La1 O2 Sb2 U1 Zn2 [P4mm, No. 99] | r2SCAN | largest sphere-integrated spin magnetisation: 2.26 μ_B
Rb2MnBr6 [Fm-3m] | r²SCAN+U+rVV10 | largest sphere-integrated spin magnetisation: 3.56 μ_B
NbFe3Ni12 [P4/mmm] | r2SCAN | largest sphere-integrated spin magnetisation: 3.26 μ_B
elpasolite-type Cs2KAgF6 | r2SCAN | largest sphere-integrated spin magnetisation: 0.96 μ_B